- CaGeN2 in Pna21, (010) surface: DFT-r2SCAN surface energy 1.44 J/m2
- trigonal Ge$_2$Te$_3$ in P$\bar{3}$1m, trigonal, (0001) surface: DFT-r2SCAN surface energy 0.06 J/m2
- tetragonal FeCoNi$_2$ in P4/mmm, tetragonal, (0 0 1) surface: DFT-r2SCAN surface energy 2.62 J/m2
- triclinic Ba$_3$TeO$_6$ in P$\bar{1}$, triclinic, (1 1 2) surface: DFT-r2SCAN surface energy 0.89 J/m2
- orthorhombic Sr$_2$HfSe$_4$ in Pbam, orthorhombic, (1 1 1) surface: r²SCAN+rVV10 surface energy 0.62 J/m2
- rhombohedral Y$_2$ThGe$_4$Si$_8$O$_4$ in R$\bar{3}$m, rhombohedral, (10$\bar{1}$4) surface: DFT-r2SCAN surface energy 1.29 J/m2
- NaSrTaWO6 in P4mm, (101) surface: DFT-r2SCAN surface energy 1.23 J/m2
- monoclinic Ca$_2$Pd$_2$Sn in C2/c, monoclinic, (1 1 $\bar{3}$) surface: DFT-r2SCAN surface energy 0.89 J/m2
- tetragonal Mg$_6$GeSb in P4/nmm, tetragonal, (1 0 1) surface: r²SCAN+rVV10 surface energy 0.80 J/m2
- MgBe3B2N2 in R3m, (0001) surface: DFT-r2SCAN surface energy 1.64 J/m2
- tetragonal Ta$_8$MoGa$_2$Sn in P4$_2$/mmc, tetragonal, (1 1 0) surface: DFT-r2SCAN surface energy 2.24 J/m2
- hexagonal Y$_2$Tc$_3$Rh in P6$_3$/mmc, hexagonal, (10$\bar{1}$2) surface: DFT-PBEsol surface energy 2.19 J/m2
- cubic CoIr$_2$S$_4$ in Fd$\bar{3}$m, cubic, (1 1 0) surface: r²SCAN+rVV10 surface energy 1.50 J/m2
- monoclinic KTaSb$_2$O$_6$ in Pc, monoclinic, (0 1 0) surface: DFT-r2SCAN (remark: perhaps lowered by a distortion) surface energy 0.70 J/m2
- trigonal KMn$_2$FeO$_6$ in P$\bar{3}$1m, trigonal, (0001) surface: r²SCAN+U (remark: may be polar) surface energy 0.91 J/m2
- hexagonal Li$_2$Hg in P6$_2$22, hexagonal, (22$\bar{4}$3) surface: DFT-r2SCAN surface energy 0.64 J/m2
- monoclinic AlRe$_3$O$_{12}$ in C2/c, monoclinic, (0 1 1) surface: DFT-r2SCAN surface energy 0.29 J/m2
- CdIn3SnP5 in C2221, (601) surface: r²SCAN+rVV10 surface energy 0.88 J/m2
- tetragonal CaPrCo$_4$P$_4$ in P4/mmm, tetragonal, (1 0 2) surface: DFT-r2SCAN surface energy 1.31 J/m2
- ThBeSi in P63/mmc, (10-12) surface: DFT-r2SCAN surface energy 1.65 J/m2
- BaInSbF in P4/nmm, (201) surface: r²SCAN+rVV10 surface energy 0.35 J/m2
- cubic AgBiSe$_2$ in Fd$\bar{3}$m, cubic, (1 1 1) surface: r²SCAN+rVV10 surface energy 0.58 J/m2
- ZnB12C2 in Imma, (112) surface: DFT-r2SCAN surface energy 2.45 J/m2
- rhombohedral Na$_2$BaW$_2$O$_8$ in R$\bar{3}$, rhombohedral, (01$\bar{1}$2) surface: DFT-r2SCAN surface energy 0.31 J/m2